{"formula": "rhombohedral RbBrCl2", "sg": "R-3m", "case": "(0001) biaxial strain, ε = -1%", "xc": "DFT (r2SCAN)", "calculated band gap [eV]": 2.59}
{"formula": "orthorhombic Al2In2NAs3", "sg": "Amm2", "case": "shear strain of +4.5% between the [100] and [001] directions", "xc": "SCAN", "calculated band gap [eV]": 0.00}